Calculated properties

With r2SCAN, we obtain for the (110) surface of Ir2HfMg in Fm-3m (thickness t = 8.9 Å) (remark: doubtful) a density of states within about 0.2 eV of the Fermi energy of 0.397 states/eV per atom.
With GW (G0W0 from r2SCAN), we obtain for the (100) surface of Y2Ge3N4O3 in P-42_1m (thickness t = 3.9 Å) a calculated Eg^dir of 4.231 eV.